DFT results

| Formula | Symmetry | System | Functional | Result |
|---|---|---|---|---|
| Na3LaO3 | Pm-3m | - | a thermal average over PBEsol's bands (fitted to HSE06's) | n-type conductivity effective mass from HSE06 bands 0.462 m₀ |
| PtS2 | R-3m | carriers: electrons | a thermal average over PBEsol's bands (fitted to HSE06's, with spin-orbit coupling) | n-type conductivity effective mass from HSE06 bands 0.525 m₀ |
| stannite CuZn2InS4 | I-42m | - | a thermal average over PBEsol's bands (fitted to HSE06's) | n-type conductivity effective mass from HSE06 bands 0.202 m₀ |
| O3-NaScO2 | R-3m | - | a thermal average over PBEsol's bands (fitted to HSE06's) | n-type conductivity effective mass from HSE06 bands 1.105 m₀ |
| K3Cd2SbO6 | C2/m | - | a thermal average over PBEsol's bands (fitted to HSE06's) | n-type conductivity effective mass from HSE06 bands 0.353 m₀ |
| YGaN2 | Pmc21 | - | a thermal average over PBEsol's bands (fitted to HSE06's) | n-type conductivity effective mass from HSE06 bands 0.262 m₀ |
| diamond cubic elemental silicon | - | - | a thermal average over PBEsol's bands (fitted to HSE06's) | n-type conductivity effective mass from HSE06 bands 0.278 m₀ |
| wurtzite GaN | P63mc | carriers: electrons | a thermal average over PBEsol's bands (fitted to HSE06's) | n-type conductivity effective mass from HSE06 bands 0.211 m₀ |
| CdZn3Se4 | P-43m | - | a thermal average over PBEsol's bands (fitted to HSE06's) | n-type conductivity effective mass from HSE06 bands 0.136 m₀ |
| Zn2Al2S5 | C2 | carriers: electrons | a thermal average over PBEsol's bands (fitted to HSE06's) | n-type conductivity effective mass from HSE06 bands 0.365 m₀ |
| BaHo2PdO5 | P4/mbm | - | a thermal average over PBEsol's bands (fitted to HSE06's) | n-type conductivity effective mass from HSE06 bands 2.872 m₀ |
| BaBi2O6 | P-31m | - | a thermal average over PBEsol's bands (fitted to HSE06's) | n-type conductivity effective mass from HSE06 bands 0.483 m₀ |
| LuBiO3 | R3c | - | a thermal average over PBEsol's bands (fitted to HSE06's, with spin-orbit coupling) | n-type conductivity effective mass from HSE06 bands 0.980 m₀ |
| chalcopyrite silver aluminum ditelluride | - | carriers: electrons | a thermal average over PBEsol's bands (fitted to HSE06's, with spin-orbit coupling) | n-type conductivity effective mass from HSE06 bands 0.152 m₀ |
| ZnBeTe2 | P-4m2 | - | a thermal average over PBEsol's bands (fitted to HSE06's, with spin-orbit coupling) | n-type conductivity effective mass from HSE06 bands 0.346 m₀ |
| chalcopyrite LiInTe2 | I-42d | carriers: electrons | a thermal average over PBEsol's bands (fitted to HSE06's, with spin-orbit coupling) | n-type conductivity effective mass from HSE06 bands 0.260 m₀ |
| zinc blende beryllium telluride | - | carriers: electrons | a thermal average over PBEsol's bands (fitted to HSE06's) | n-type conductivity effective mass from HSE06 bands 0.371 m₀ |
| CoAsS | P213 | - | a thermal average over PBEsol's bands (fitted to HSE06's, with spin-orbit coupling) | n-type conductivity effective mass from HSE06 bands 2.564 m₀; m*h,cond (HSE06 bands) 0.404 m₀ |
| orthorhombic perovskite neodymium gallium oxide | - | - | a thermal average over PBEsol's bands (fitted to HSE06's) | n-type conductivity effective mass from HSE06 bands 0.461 m₀ |
| BeSiSb2 | I-42d | - | a thermal average over PBEsol's bands (fitted to HSE06's, with spin-orbit coupling) | n-type conductivity effective mass from HSE06 bands 0.391 m₀; m*h,cond (HSE06 bands) 0.289 m₀ |
| RhSbS | P213 | - | a thermal average over PBEsol's bands (fitted to HSE06's, with spin-orbit coupling) | n-type conductivity effective mass from HSE06 bands 2.109 m₀; m*h,cond (HSE06 bands) 0.404 m₀ |
| ScInN2 | Pna21 | - | a thermal average over PBEsol's bands (fitted to HSE06's) | n-type conductivity effective mass from HSE06 bands 0.468 m₀ |
| I-copper tungsten sulfide | - | - | a thermal average over PBEsol's bands (fitted to HSE06's, with spin-orbit coupling) | n-type conductivity effective mass from HSE06 bands 1.896 m₀ |
| RbMg4As2P | P4/mmm | - | a thermal average over PBEsol's bands (fitted to HSE06's) | n-type conductivity effective mass from HSE06 bands 0.386 m₀ |